First-principles data

A neutral vacant selenium site (site 1 of 5) in W₂Mo₂S₃Se₅ (P3m1) (pure-element reservoirs, 36-atom supercell) was studied in r²SCAN+SOC (remark: doubtful: it includes the strain energy of another functional's geometry), where its energy of formation equals 2.99 eV.